## polar orthorhombic (Pca21) ZrO2 with Mg on 3.12% of the cation sites and compensating vacancies on 1.56% of the O sites, (111) film at +2% biaxial strain, one quasi-random Zr31MgO63 cell, uniform polarization reversal through the tetragonal structure
r2SCAN+rVV10 results
volume per cation site (at the transition state): 34.43 Å³
computed band gap (at the transition state): 4.3 eV

## polar orthorhombic Hf0.5Zr0.5O2 with Ti substituting for 6.25% of the cations, (001) film at -2% biaxial strain, one quasi-random Hf15Zr15Ti2O64 cell
r2SCAN+rVV10 results
volume per cation site: 32.31 Å³
mean polar displacement of the anions from their fluorite sites: 0.304 Å
mean in-plane stress (positive if tensile): -9.9 GPa

## polar orthorhombic (Pca21) ZrO2 with Al on 6.25% of the cation sites and compensating vacancies on 1.56% of the O sites, (111) film at 0% biaxial strain, one quasi-random Zr30Al2O63 cell
r2SCAN+rVV10 results
volume per cation site: 33.59 Å³
mean polar displacement of the anions from their fluorite sites: 0.223 Å
mean in-plane stress (positive if tensile): -0.2 GPa

## cation-codoped polar orthorhombic ZrO2 containing Al (6.25% of cation sites) and Ta (6.25% of cation sites), stress-free, one quasi-random Zr28Al2Ta2O64 cell
r2SCAN+rVV10 results
volume per cation site: 33.45 Å³
mean polar displacement of the anions from their fluorite sites: 0.251 Å

## O-doped layered hexagonal AlN, held flat, with O on 12.5% of anion sites and 4.17% of cation sites vacant for compensation, stress-free, Al46N42O6 cell
r2SCAN+rVV10 results
volume per cation site: 19.26 Å³
c/a ratio: 1.250

## wurtzite Al0.67Sc0.33N alloyed with La at 8.33% of the cation sites, (0001) film at +3% biaxial strain, one quasi-random Al28Sc16La4N48 cell, lowest unconstrained path found for polarization reversal in 48 formula units
r2SCAN+rVV10 results
volume per cation site (at the transition state): 24.90 Å³
c/a ratio (at the transition state): 1.426
computed band gap (at the transition state): 2.5 eV

## polar orthorhombic (Pca21) Hf0.5Zr0.5O2 with S on 3.12% of the anion sites, stress-free, one quasi-random Hf16Zr16O62S2 cell, lowest unconstrained path found for polarization reversal in 32 formula units
r2SCAN+rVV10 results
volume per cation site (at the transition state): 34.05 Å³
computed band gap (at the transition state): 3.2 eV

## non-polar orthorhombic (Pbcn) Hf0.5Zr0.5O2, clamped to the polar phase's (001) plane at -1% biaxial strain, in its own lowest orientation, one quasi-random Hf16Zr16O64 cell
r2SCAN+rVV10 results
volume per cation site: 36.71 Å³
mean in-plane stress (positive if tensile): 1.0 GPa

## AlN with dual cation substitution by Sr (4.17%) and Sn (4.17%) in the layered-hexagonal (h-BN-type) phase, layers held planar, stress-free, one quasi-random Al44Sr2Sn2N48 cell
r2SCAN+rVV10 results
volume per cation site: 20.56 Å³
c/a ratio: 1.273

## zinc blende Al0.67Sc0.33N with O on 6.25% of the anion sites and compensating vacancies on 2.08% of the cation sites, stress-free, one quasi-random Al31Sc16N45O3 cell
r2SCAN+rVV10 results
volume per cation site: 23.21 Å³

## Zn/O co-doped AlN (2.08% Zn on metal sites, 2.08% O on anion sites) constrained to the flat-layered hexagonal geometry, stress-free, one quasi-random Al47ZnN47O cell
r2SCAN+rVV10 results
volume per cation site: 19.44 Å³
c/a ratio: 1.258

## polar o-HfO2 with 18.8% of the cations replaced by In and 4.69% of the O sites left vacant as compensation, stress-free, one quasi-random Hf26In6O61 cell, lowest unconstrained path found for polarization reversal in 32 formula units
r2SCAN+rVV10 results
volume per cation site (at the transition state): 33.52 Å³
computed band gap (at the transition state): 3.3 eV